According to PET-OMat-S (machine-learned potential), the Sc-Rh-Cu-Sn compound Sc4RhCu2Sn [#166] has a heat of formation of -0.55 eV atom⁻¹.